Formula	System	Theory	Remark	C_Q(⁶⁷Zn) [MHz]	Quadrupolar asymmetry parameter η_Q
amorphous InGaZnO4	Zn atom (neighbours O at 1.90, 1.99, 1.99 and 2.00 Å; nearest metal Ga at 3.15 Å; 2.29 Å from the defect) at interstitial H (charge +1; as a hydroxyl; nearest metals Zn at 2.3 Å, Zn at 2.3 Å, Zn at 2.6 Å, Zn at 2.6 Å and In at 2.8 Å)	LAK on r2SCAN geometries	such values missed their lab check; a learned potential made the glass	28.0	0.69